With rev-vdW-DF2, we obtain for neutral H_i in tetragonal MgHf12Al3 [P4/mmm, tetragonal] (32-atom simulation cell, with respect to the elemental phases) (remark: doubtful: it includes the strain energy of another functional's geometry) a formation energy of -0.57 eV.

Calculations on Bi_Se (site 2 of 3) in triclinic ordered BaSe1.5S0.5 [P1, triclinic] (1 of 18 replaced) with HSE06 (remark: doubtful: the cells may differ in a second way, such as a distortion that only some of them made, so their differences needn't come from the stated change) yield a substitution energy of 2.33 eV.

With r²SCAN, we obtain for Sn substituting for Ga (site 2 of 3) in Zr2RuGa8 [P4/mmm] (1 in 32) a lattice constant a of 4.180 Å, a lattice constant c of 10.80 Å, a mean distance from the doped site to its 12 nearest neighbours of 3.000 Å and a change in volume per atom of 1.192 %.

Calculations on Sn_Ga in orthorhombic LaPd4Ga [Cmmm, orthorhombic] (with 25% tin) with r²SCAN yield a density of states within about 0.4 eV of the Fermi level of 0.366 states/eV per atom.

With optB86b-vdW, we obtain for Cd_Al (site 1 of 4) in trigonal Ti5Mo3Al4N4 [P3m1, trigonal] (with 25% cadmium) a density of states within about 0.4 eV of the Fermi level of 0.606 states/eV per atom.

Calculations on tetragonal TiNbMoZn (110) [P4mm, tetragonal] (film thickness 6.9 Å) with GGA-PBEsol yield a computed band gap of 0.00 eV.

With GGA-PBEsol, we obtain for P_S (site 2 of 2) in triclinic Ge3STe2 [P1, triclinic] (1 of 8 replaced) a computed widest gap near the Fermi level of 0.232 eV and a computed gap between filled and empty levels of 0.000 eV.

Calculations on a neutral Au vacancy (site 3 of 4) in PdAu9Ag2 [P4/mmm] (24-atom cell, from the pure elements) with LDA (remark: doubtful: it includes the strain energy of another functional's geometry) yield a formation energy of 1.52 eV.

With GGA-PBEsol, we obtain for N_O in monoclinic Ca6Al2O [C2/m, monoclinic] (1 of 4 replaced) a substitution energy of 3.23 eV.

Calculations on CdZn4Te5 [Cm] with HSE06 yield a lattice constant a of 14.60 Å, a lattice constant b of 4.397 Å, a lattice constant c of 10.79 Å, a density of 5.567 g/cm³, a mean distance to the nearest neighbour of 2.677 Å and a β of the conventional cell of 119.4 °.

With GGA-PBEsol, we obtain for tetragonal FeCo5Ni2 (100) [I4/mmm, tetragonal] (film thickness 3.5 Å) a surface energy of 2.80 J/m².

With HSE06, we obtain for neutral Va_La (3-fold site) in rhombohedral LaB2C [R-3m, rhombohedral] (48-atom simulation cell, with respect to the elemental phases) (remark: doubtful: it includes the strain energy of another functional's geometry) a formation energy of 5.38 eV.

Calculations on tetragonal MgHf4N5 [I4/m, tetragonal] with GGA-PBEsol yield a lowest optical phonon at the zone centre (negative if imaginary) of 136.2 cm⁻¹.

Calculations on Br_I in hexagonal ordered TiCl1.5I1.5 [P-62m, hexagonal] (1 of 9 replaced) with SCAN+rVV10 yield a computed widest gap near the Fermi level of 0.547 eV and a computed gap between filled and empty levels of 0.547 eV.

With r2SCAN+D3(BJ)-ATM, we obtain for Sc substituting for Ti in Hf2TiSiO8 [I-4m2] (1 in 4) (remark: doubtful: the moment doesn't fit the electron count, so bands are partly filled on this k-mesh) a net spin moment of the cell of 0.869 μB and a largest spin moment on one atom of 0.048 μB.

Calculations on neutral Va_Ni in orthorhombic HfNiP [Pnma, orthorhombic] (24-atom supercell) with AM05 yield a density of states within about 0.4 eV of the Fermi level of 0.477 states/eV per atom.